First-principles data

Crystal, Case, Functional, La 6s share of the extra electron's orbital in the relaxed anion [%], La 5d share of the extra electron's orbital in the relaxed anion [%], Share of the extra electron's orbital in the relaxed anion that lies outside the free atoms' occupied shells [%], Root-mean-square radius of the extra electron's orbital in the relaxed anion [Å]
gaseous LaH(OiPr)2, name: hydridodiisopropoxolanthanum, ωB97M-V//ωB97X-D3(BJ), 40, 22, 34, 3.1